Compound  System  Theory  Remark  ¹⁷O quadrupole coupling C_Q (eQV_zz/h) [MHz]
InGaZnO$_{4}$ (amorphous)  O atom (bonded to 1 In, 2 Ga and 1 Zn at 1.92 to 2.15 Å), defect-free, melt-quenched sample 5  r2SCAN with semicore states  such values missed their lab check; a learned potential made the glass  1.44